First-principles data

Cu₃In [P3̄m1], at p = 2 GPa
functional: r2SCAN
density of states within about 0.2 eV of the Fermi level: 0.281 states/eV per atom
mean Fermi velocity: 8.865 10⁵ m/s

glaserite K₁.₅Na₀.₅SO₄, -1.2% biaxial strain parallel to (101̄0)
functional: PBEsol
electron effective mass: 0.51 m_e

ordered Sn₀.₅Si₀.₅S₂ [I4̄]
functional: LDA
volume: 23 Å³/atom

ordered W₀.₃₇₅Mo₀.₆₂₅N [P3̄m1]
functional: PBEsol
volume: 10 Å³/atom

LiTi₃O₄ [Cmmm], at p = 5 GPa
functional: r2SCAN
volume: 9 Å³/atom

CdPbO2 [P21/m]
functional: PBE+D3(BJ)
volume: 19 Å³/atom

ordered Ba₀.₅Sr₀.₅PbO₃ [Pmma], ordered, space group Pmma, 33% unlike pairs
functional: r2SCAN
density: 7.930 g/cm³
mean distance to the nearest neighbour: 2.254 Å
lattice constant a: 5.997 Å
lattice constant b: 8.467 Å
lattice constant c: 6.065 Å

ZrPt₂Se₆ [P3̄m1], +2.4% biaxial strain parallel to (0001)
functional: rev-vdW-DF2
strain normal to the (0001) plane: -2.527 %

Cu₄PdNiSn₂ [Pmm2], -1% biaxial strain parallel to (001)
functional: MACE-MPA-0 (machine-learned potential)
volume: 14 Å³/atom

ordered Mg₀.₄Zn₀.₆O [I4̄m2], at p = 6 GPa
functional: PBE
volume: 12 Å³/atom

SnWO₅ [Pm]
functional: PBEsol
volume: 14 Å³/atom

RbLiTa2O6 [P4/mmm]
functional: SevenNet-l3i5 (machine-learned potential)
remark: without LO-TO splitting
highest zone-center phonon: 851 cm-1